| crystal | space group | case | method | result |
|---|---|---|---|---|
| Pd5Al6(1 1 2) slab | Immm | - | DFT-r2SCAN | surface energy 1.42 J/m2 |
| scandium disilicate | P21/c | temperature: 300, grain: 20, mass of: Sc, mass: 114.8 | Boltzmann equation in r2SCAN, with Sc's mass set to 114.8 | mean lattice thermal conductivity in grains of 20 nm at 300 K by the Boltzmann equation in r2SCAN, with one element's mass changed 2.64 W/(m K) |
| Co2GeSi | P21 | - | DFT-r2SCAN | formation energy -0.22 eV/atom |
| Ga2GeS | I-42d | temperature: 300 | Boltzmann equation in r2SCAN | mean lattice thermal conductivity at 300 K by the Boltzmann equation in r2SCAN 9.30 W/(m K); lattice thermal conductivity in its worst direction at 300 K by the Boltzmann equation in r2SCAN 9.30 W/(m K); ratio of the best direction's lattice thermal conductivity to the worst's at 300 K by the Boltzmann equation in r2SCAN 1.00; mean width of the phonons, as a share of their frequency, at 300 K by the Boltzmann equation in r2SCAN 1.60 %; share of the lattice thermal conductivity that is tunnelling between modes at 300 K by the Boltzmann equation in r2SCAN 2.17 % |
| osmium digermanide | C2/m | - | DFT-r2SCAN | volume 15.7 Å³/atom |
| Bi2SeS2 | R-3m | - | r2SCAN with independent particles and HSE06's gap | spread of the onset of absorption between polarisations 0.07 eV; electronic permittivity by independent particles 11.59; limiting solar efficiency of a film 500 nm thick 15.4 %; absorption coefficient at 589 nm 0.57 per μm |
| Zr3AlC | Cmcm | - | DFT-r2SCAN | resistivity at 300 K of a square wire 8 nm wide in r2SCAN, with any correction for spin-orbit coupling 26.7 μΩ cm; Drude lifetime of the electrons at 300 K in r2SCAN, with any correction for spin-orbit coupling 8.9 fs; phonon-limited resistivity at 77 K by Ziman's formula in r2SCAN, with any correction for spin-orbit coupling 5.13 μΩ cm; plasma energy in r2SCAN, with any correction for spin-orbit coupling 3.76 eV; rise of the phonon-limited resistivity with temperature at 300 K in r2SCAN, with any correction for spin-orbit coupling 0.386 % per K; ratio of the highest to the lowest resistivity by direction 4.39 |
| eta-Ti3NiAl2O | - | - | DFT-r2SCAN | density 4.99 g/cm³; energy above competing phases -45 meV/atom; cohesive energy 5.36 eV/atom; states at Fermi level 0.52 per eV per atom |
| ZnMnGeO4 | Pnma | - | r2SCAN+U | formation energy -1.90 eV/atom |
| Bi2Se2S | R-3m | - | r2SCAN+D4 | bulk modulus 31 GPa |
| Ti3In2 | R-3m | - | DFT-r2SCAN | volume 19.0 Å³/atom |
| beryllium nitride | Ia-3 | - | r2SCAN+rVV10 | bulk modulus 228 GPa |